First-principles data

| formula | system | theory | remark | result |
|---|---|---|---|---|
| amorphous InGaZnO4 of low density (4.75 g/cm³) | 24 Ga atoms, defect-free, quenched sample 1 | HSE06 on r2SCAN geometries | such values missed their lab check; a learned potential made the glass | average absolute nuclear quadrupole coupling constant C_Q of ⁷¹Ga across all sites 18.0 MHz; mean absolute ⁷¹Ga C_Q of the 22 GaO4 sites 18.5 MHz |
| amorphous indium gallium zinc oxide with an atomic ratio of In:Ga:Zn = 4:2:3 | 16 Ga atoms, melt-quench model no. 3, without defects | HSE06 on r2SCAN geometries | such values missed their lab check; a learned potential made the glass | average absolute nuclear quadrupole coupling constant C_Q of ⁷¹Ga across all sites 15.9 MHz; mean absolute ⁷¹Ga C_Q of the 12 GaO4 sites 15.6 MHz; mean absolute ⁷¹Ga C_Q of the 4 GaO5 sites 16.7 MHz |